Simulation summary

crystal	space group	system	theory	theoretical band gap [eV]
Pb4SnSe3Te2	I4mm, No. 107	+2% biaxial strain in the (001) plane	DFT (r2SCAN)	0.65
Mg3Ni2PdGa3	P-6, No. 174	-1% uniaxial strain along [11-20]	DFT (r2SCAN)	0.00